Simulation summary

crystal & space group & system & functional & remark & result \\
\hline
hydroxylated monoclinic-phase HfO2 (-111), OH site density 2.3 per nm² terminal plus 2.3 per nm² bridging & - & reaction O-H* + SiMe2(NMe2)2 → O-SiMe2(NMe2)* + HNMe2 (first ligand exchange), 1.31 nm² surface cell & r²SCAN+rVV10 & not checked against measurements; other bonds change too & reaction energy (from the separated reactants to the separated products) -1.28 eV; reaction energy (from the separated reactants to the adsorbed products, before desorption) -1.66 eV; desorption energy of the gaseous product 0.39 eV \\
an isolated pair of neutral K and Se atoms & - & lowest electronic state found, spin-unrestricted & scalar-relativistic r²SCAN & - & net number of unpaired spins (0.5 Å apart) 3; net number of unpaired spins (0.6 Å apart) 3; net number of unpaired spins (0.7 Å apart) 3; net number of unpaired spins (0.8 Å apart) 1; net number of unpaired spins (0.9 Å apart) 1; net number of unpaired spins (1 Å apart) 1 \\
NiSi & Pnma & MnP-type, b < a < c, uniaxial tension along [001], all other stress components relaxed & DFT-r2SCAN & - & distance between the Ni-Ni neighbours that the load stretches most (at 12.5% tensile strain) 2.921 Å; distance between the Ni-Ni neighbours that the load stretches most (at 14% tensile strain) 2.983 Å; distance between the Ni-Ni neighbours that the load stretches most (at 15% tensile strain) 3.039 Å; distance between the Ni-Ni neighbours that the load stretches most (at 15.3% tensile strain) 3.065 Å; distance between the Ni-Ni neighbours that the load stretches most (at 15.6% tensile strain) 3.078 Å; distance between the Ni-Ni neighbours that the load stretches most (at 16.2% tensile strain) 3.148 Å \\
A15 OsMo3 & Pm-3n & r2SCAN-optimized geometry & LAK & - & product ρλ of resistivity and mean free path (constant mean free path) 8.47 ×10⁻¹⁶ Ω m² \\